Compound	Space group	System	expt.	Theory	Result
β2-ThNa2F6	-	gap: HSE06, wavelength: 150, thickness: 500	-	an independent-particle absorption spectrum (r²SCAN, shifted to HSE06's gap)	calculated height of the onset of absorption above the band gap 0.16 eV; refractive index at 150 nm 1.71; birefringence at 150 nm 0.007
rhombohedral YLa3O6	R-3	gap: HSE06, wavelength: 589, thickness: 500	-	an independent-particle absorption spectrum (r²SCAN, shifted to HSE06's gap)	calculated height of the onset of absorption above the band gap 0.34 eV; refractive index at 589 nm 1.96; birefringence at 589 nm 0.009
monoclinic Al2BeSiN4	Pc	-	-	an independent-particle absorption spectrum (r²SCAN+rVV10, shifted to HSE06's gap)	calculated height of the onset of absorption above the band gap 0.19 eV; birefringence at 589 nm 0.034; refractive index at 589 nm 2.03
orthorhombic AlMnBiO5	Pbam	gap: HSE06, wavelength: 589, thickness: 500	-	an independent-particle absorption spectrum (r²SCAN+U, shifted to HSE06's gap)	calculated height of the onset of absorption above the band gap 0.46 eV; refractive index at 589 nm 2.50; birefringence at 589 nm 0.105
orthorhombic In2BaSb4	Pnma	-	-	an independent-particle absorption spectrum (r²SCAN+rVV10, shifted to HSE06's gap)	calculated height of the onset of absorption above the band gap 0.32 eV; birefringence at 589 nm 0.944; refractive index at 589 nm 4.66
orthorhombic Al5As3Se3	Pmm2	gap: HSE06, wavelength: 589, thickness: 500	-	an independent-particle absorption spectrum (r²SCAN+rVV10, shifted to HSE06's gap)	calculated height of the onset of absorption above the band gap 1.14 eV; refractive index at 589 nm 2.75; birefringence at 589 nm 0.023
orthorhombic CuC2N3	Cmcm	-	-	an independent-particle absorption spectrum (r²SCAN, shifted to HSE06's gap)	calculated height of the onset of absorption above the band gap 0.29 eV; birefringence at 589 nm 0.996; refractive index at 589 nm 2.11
monoclinic Al2Si2O7	C2/c	gap: G0W0, wavelength: 308, thickness: 500	Al2Si2O7 (high-pressure phase): refractive index = 1.757 (at 589 nm, mean index, synthesised above about 100 kbar, possible OH content)	an independent-particle absorption spectrum (r²SCAN, shifted to G0W0's gap)	calculated height of the onset of absorption above the band gap 0.41 eV; refractive index at 308 nm 1.59; birefringence at 308 nm 0.013
CsTaSBr4	C2	-	-	an independent-particle absorption spectrum (r²SCAN, shifted to HSE06's gap)	calculated height of the onset of absorption above the band gap 0.23 eV; birefringence at 589 nm 0.089; refractive index at 589 nm 2.08
rhombohedral Sc2O3	R-3c	-	Sc2O3 (cubic, Ia-3): refractive index = 1.9943 (at 589 nm)	an independent-particle absorption spectrum (r²SCAN, shifted to HSE06's gap)	calculated height of the onset of absorption above the band gap 0.15 eV; birefringence at 589 nm 0.068; refractive index at 589 nm 2.03
AgScW2O8	C2/m	-	-	an independent-particle absorption spectrum (r²SCAN, shifted to HSE06's gap)	calculated height of the onset of absorption above the band gap 0.36 eV; birefringence at 589 nm 0.062; refractive index at 589 nm 2.28
tetragonal ordered CdTe0.2S0.8	I-4	-	-	an independent-particle absorption spectrum (r²SCAN, shifted to HSE06's gap)	calculated height of the onset of absorption above the band gap 0.04 eV; birefringence at 589 nm 0.014; refractive index at 589 nm 2.67
monoclinic AlInTe3	Cc	-	-	an independent-particle absorption spectrum (r²SCAN, shifted to HSE06's gap)	calculated height of the onset of absorption above the band gap 0.29 eV; birefringence at 589 nm 0.564; refractive index at 589 nm 3.49
monoclinic V3Ca2O8	C2/m	gap: HSE06, wavelength: 589, thickness: 50	-	an independent-particle absorption spectrum (r²SCAN+U, shifted to HSE06's gap)	calculated height of the onset of absorption above the band gap 0.32 eV; refractive index at 589 nm 2.22; birefringence at 589 nm 0.413
trigonal Y2O2Se	P-3m1	-	-	an independent-particle absorption spectrum (r²SCAN, shifted to HSE06's gap)	calculated height of the onset of absorption above the band gap 0.89 eV; birefringence at 589 nm 0.038; refractive index at 589 nm 2.31
chalcopyrite SnMgP2	-	gap: HSE06, wavelength: 589, thickness: 500	-	an independent-particle absorption spectrum (r²SCAN, shifted to HSE06's gap)	calculated height of the onset of absorption above the band gap 0.10 eV; refractive index at 589 nm 3.18; birefringence at 589 nm 0.075
tetragonal ordered Mg0.2Hg0.4Cd0.4Te	I-4m2	-	-	an independent-particle absorption spectrum (r²SCAN+rVV10, shifted to G0W0's gap)	calculated height of the onset of absorption above the band gap 0.04 eV; birefringence at 589 nm 0.177; refractive index at 589 nm 3.19
ZnGa2GeN4	I-42m	-	-	an independent-particle absorption spectrum (r²SCAN, shifted to HSE06's gap)	calculated height of the onset of absorption above the band gap 0.07 eV; birefringence at 589 nm 0.003; refractive index at 589 nm 2.30
rooseveltite (BiAsO4)	-	-	refractive index = 2.2 (rooseveltite, at 589 nm)	an independent-particle absorption spectrum (r²SCAN, shifted to HSE06's gap)	calculated height of the onset of absorption above the band gap 0.17 eV; birefringence at 589 nm 0.078; refractive index at 589 nm 2.10
rhombohedral HgP	R-3m	gap: own, wavelength: 589, thickness: 500	-	DFT (r2SCAN)	calculated height of the onset of absorption above the band gap 0.52 eV; calculated Kane energy of the transition across the least direct gap 2.38 eV; refractive index at 589 nm 3.81; birefringence at 589 nm 0.335
orthorhombic YAsTe	Pnma	gap: own, wavelength: 589, thickness: 500	-	DFT (r2SCAN)	calculated height of the onset of absorption above the band gap 0.03 eV; calculated Kane energy of the transition across the least direct gap 1.18 eV; refractive index at 589 nm 4.39; birefringence at 589 nm 1.076
Mg2ZnTe3	Cc	gap: HSE06, wavelength: 440, thickness: 500	-	an independent-particle absorption spectrum (r²SCAN, shifted to HSE06's gap)	calculated height of the onset of absorption above the band gap 0.04 eV; refractive index at 440 nm 2.84; birefringence at 440 nm 0.031
BiCd2O2(AsO4)	Cmc21	gap: own, wavelength: 589, thickness: 500	-	DFT (r2SCAN)	calculated height of the onset of absorption above the band gap 0.24 eV; calculated Kane energy of the transition across the least direct gap 0.00 eV; refractive index at 589 nm 2.17; birefringence at 589 nm 0.102
Ga2SnTe	I-42d	gap: HSE06, wavelength: 193, thickness: 500	-	an independent-particle absorption spectrum (r²SCAN+rVV10, shifted to HSE06's gap)	calculated height of the onset of absorption above the band gap 0.11 eV; refractive index at 193 nm 0.97; birefringence at 193 nm 0.237